tetragonal Pb4HgSe2Te3 [No. 107]; PBEsol; DOS within ~0.2 eV of E_F: 0.304 states/eV per atom
rhombohedral RaMoF6 [No. 166], biaxial ε_∥ = +1%, (11-20) plane; HSE06; computed band gap: 2.22 eV